According to HSE06, the α-CoC2O4·2H2O(100) surface (terminated by H over O, from the bulk band edges) has a VBM depth below vacuum of 6.13 eV. At the r2SCAN level, the cubic ZrBa6O8(110) surface in Fm-3m, No. 225 (terminated by half a layer of Ba over 2 O, from the bulk band edges) shows a VBM depth below vacuum of 2.98 eV. According to r²SCAN+rVV10, the orthorhombic ordered Sn0.5Ge0.5Te(100) surface in Pnma, No. 62 (terminated by half a layer of Te over Ge, Sn, half a layer of Te, 2 Te, Sn, Ge, Ge, Sn, 2 Te and 2 Te, from the bulk band edges) has a VBM depth below vacuum of 4.82 eV. According to HSE06, the (10-14) surface of GaRhF6 in R-3 (ending in 2 F over GaRhF2, from the bulk band edges) has a VBM depth below vacuum of 10.02 eV. At the r2SCAN level, the monoclinic Ca3Si2P4(010) surface in P21/c, No. 14 (terminated by Ca2P over P, from the bulk band edges) shows a VBM depth below vacuum of 4.42 eV. At the r2SCAN level, the cubic CrFe2Si(100) surface in Fm-3m, No. 225 (terminated by CrSi over 2 Fe, from the bulk band edges) shows a VBM depth below vacuum of 3.76 eV. According to HSE06, the orthorhombic LiB13C2(011) surface in Imma, No. 74 (terminated by Li over 2 B, from the bulk band edges) has a VBM depth below vacuum of 5.93 eV. At the HSE06 level, the (100) surface of Sr3SiO5 in I4/mcm (ending in Sr over 2 O, from the bulk band edges) shows a VBM depth below vacuum of 4.42 eV. According to r2SCAN, the alpha-P3N5(100) surface in C2/c, No. 15 (terminated by N over PN, from the bulk band edges) has a VBM depth below vacuum of 6.71 eV. According to HSE06, the orthorhombic AlNaF4(001) surface in Cmcm, No. 63 (terminated by half a layer of F over NaAlF, from the bulk band edges) has a VBM depth below vacuum of 11.41 eV. According to r²SCAN+U, the (101) surface of SrV(AsO4)2 in C2/m (ending in O over O and 2 O, from the bulk band edges) has a VBM depth below vacuum of 7.11 eV. According to HSE06, the (001) surface of Dy2O2(SO4) in C2/c (ending in Dy over O, from the bulk band edges) (remark: 4f levels left out) has a VBM depth below vacuum of 6.44 eV. According to r2SCAN, the monoclinic AgYBaO3(011) surface in P21/m, No. 11 (terminated by Ba over O and AgO, from the bulk band edges) has a VBM depth below vacuum of 3.48 eV. At the r2SCAN level, the tetragonal AlCuTeO6(100) surface in P42nm, No. 102 (terminated by 3 O over CuAlTe, pattern: 1 of 2 that end so, from the bulk band edges) shows a VBM depth below vacuum of 8.14 eV. At the r2SCAN level, the 6-MnP4(010) surface (terminated by half a layer of P over P, from the bulk band edges) shows a VBM depth below vacuum of 5.19 eV. According to r2SCAN, the stannite CdCu2GeS4(103) surface (terminated by S over Ge, from the bulk band edges) has a VBM depth below vacuum of 5.33 eV.